Computed values

VN (space group P-6m2), Cr impurity, rich limits from the elemental reference phases or the onset of spontaneous vacancy formation, neglecting secondary compound phases by RPBE on r2SCAN geometries (remark: not checked against measurements) → equilibrium activation energy of diffusion as an interstitial, from its most stable site (V-rich) 8.44 eV, equilibrium activation energy of diffusion as an interstitial, from its most stable site (N-rich) 10.38 eV
HfC (space group Fm-3m), Rh impurity, rich limits from the elemental reference phases or the onset of spontaneous vacancy formation, neglecting secondary compound phases by optB86b-vdW on r2SCAN geometries (remark: not checked against measurements) → equilibrium activation energy of diffusion as an interstitial, from its most stable site (Hf-rich) 5.44 eV, equilibrium activation energy of diffusion as an interstitial, from its most stable site (C-rich) 6.54 eV